Simulation summary

Calculations on TaHS2 in P6_3/mmc (temperature: 300, bands: hse06, carriers: holes, doping: 19) with r2SCAN's bands fitted to HSE06's (with spin-orbit coupling) yield a bandgap of the input band structure (HSE06 with SOC) of 2.62 eV. With r2SCAN's bands fitted to HSE06's (with spin-orbit coupling), we obtain for LaCuOS (lanthanum copper oxysulfide) in P4/nmm (temperature: 300, bands: hse06, carriers: holes, doping: 19) a bandgap of the input band structure (HSE06 with SOC) of 2.89 eV.